Computed values

WMoSe3Te, sheet | RPBE | harmonic average of the effective mass of holes over crystal directions 0.562 m₀
rhombohedral lithium lead oxide Li8PbO6 (R-3), at 2.5 GPa | r2SCAN meta-GGA (remark: doubtful) | harmonic average of the effective mass of holes over crystal directions 1.527 m₀
trigonal H2Sb2ZrO6 (P-3m1) | PBE+D3(BJ) | harmonic average of the effective mass of holes over crystal directions 2.483 m₀
orthorhombic sodium lanthanum titanium oxide NaLaTi2O6 (Amm2) | rSCAN (remark: doubtful) | harmonic average of the effective mass of holes over crystal directions 1.240 m₀
CsAgCl2 (P-3m1) | r2SCAN meta-GGA (remark: doubtful) | harmonic average of the effective mass of holes over crystal directions 1.731 m₀
trigonal Bi2Ag3SbS6 (P-3m1) | DFT (PBE) (remark: doubtful: the gap is so narrow that the bands may be inverted) | harmonic average of the effective mass of holes over crystal directions 0.289 m₀
trigonal cadmium mercury zinc telluride CdHgZn2Te4 (P3m1) | DFT-LDA | harmonic average of the effective mass of holes over crystal directions 0.102 m₀
monoclinic GaAlO3 (C2/m) | vdW-DF2 | harmonic average of the effective mass of holes over crystal directions 4.180 m₀
trigonal mercury zinc sulfide HgZnS2 (P-3m1) | r2SCAN+D3(BJ) | harmonic average of the effective mass of holes over crystal directions 0.249 m₀
wurtzite BN, -0.8% biaxial strain in the (11-20) plane | GFN1-xTB (tight binding) | harmonic average of the effective mass of holes over crystal directions 0.982 m₀ | strain energy per atom 2.436 meV atom⁻¹ | mean biaxial stress (tension positive) -8.369 GPa
monoclinic AlCdS2Cl (P2/m), at 1.5 GPa | PBEsol+D3(BJ) | harmonic average of the effective mass of holes over crystal directions 0.888 m₀
cubic magnesium zinc gallium oxide MgZnGa4O8 (F-43m) | DFT (PBE) | harmonic average of the effective mass of holes over crystal directions 2.442 m₀ | Hill shear modulus 76.15 GPa | aggregate Young's modulus Y (VRH) 198.0 GPa | stiffness matrix element C11 226.9 GPa | stiffness matrix element C12 134.4 GPa